{"compound": "TiRhIrIn", "space_group": "I-4m2", "method": "DFT-r2SCAN", "R at λ = 450 nm [%]": 56, "R at λ = 550 nm [%]": 52, "R at λ = 633 nm [%]": 52, "R at λ = 650 nm [%]": 52}